Calculated properties

With r2SCAN+rVV10//rev-vdW-DF2, we obtain for the reaction CH2NC(CH3)NC* → CHNC(CH3)NC* + H* on Ru(0001) (remark: not checked against measurements) a reaction energy with each species adsorbed separately of -0.37 eV.

With RPBE//r2SCAN+rVV10, we obtain for the reaction Hf(OiPr)4 → Hf(OiPr)3* + OiPr* (Hf(OiPr)4 = tetraisopropoxohafnium) on clean molybdenum (110) surface (1.54 nm² of surface per supercell) (remark: not checked against measurements) a reaction energy before product desorption, relative to the separated reactants, with the surface annealed of -0.27 eV.